| Formula | Space group | System | Theory | Remark | Result |
|---|---|---|---|---|---|
| cubic ScN | - | [110] axis strained uniaxially by -1.2% | GGA-PBEsol | - | electronic DOS in a window of about ±0.2 eV centered on the Fermi energy 0.030 states/eV per atom; strain energy 2.170 meV/atom; longitudinal stress in uniaxial tension (+) or compression (−) -4.968 GPa |
| AlRuLa2O6 | P4/mmm, tetragonal | under an applied pressure of 12 GPa | TPSS | - | electronic DOS in a window of about ±0.2 eV centered on the Fermi energy 0.263 states/eV per atom; spin polarization near the Fermi level -28.19 %; largest local magnetic moment (spin contribution) 0.529 μB |
| MoGeSi | Fdd2, orthorhombic | - | GGA-PBEsol | - | electronic DOS in a window of about ±0.2 eV centered on the Fermi energy 0.302 states/eV per atom |
| TiWO5 | Amm2 | +2.4% biaxial strain in the (010) plane, other dimensions held | vdW-DF | doubtful | electronic DOS in a window of about ±0.2 eV centered on the Fermi energy 0.085 states/eV per atom |
| Ni2Co2RuFe | Pm, monoclinic | [010] axis strained uniaxially by +1% | GGA-PBE | - | electronic DOS in a window of about ±0.2 eV centered on the Fermi energy 1.356 states/eV per atom; spin polarization near the Fermi level -27.80 %; largest local magnetic moment (spin contribution) 2.386 μB; strain energy 0.941 meV/atom; longitudinal stress in uniaxial tension (+) or compression (−) 2.584 GPa |
| CsCl-type InPd | - | - | GGA-PBEsol | - | electronic DOS in a window of about ±0.2 eV centered on the Fermi energy 0.371 states/eV per atom; mean Fermi speed 9.941 10⁵ m/s |
| rutile IrO2 | - | -2% (110) biaxial strain | GGA-PBEsol | - | electronic DOS in a window of about ±0.2 eV centered on the Fermi energy 0.464 states/eV per atom; strain energy 21.50 meV/atom; direction-averaged in-plane stress σip (positive for tension) -16.41 GPa |
| antiperovskite AlLa3N | Pm-3m, cubic | under an applied pressure of 1 GPa | PBE+D3 | - | electronic DOS in a window of about ±0.2 eV centered on the Fermi energy 0.529 states/eV per atom |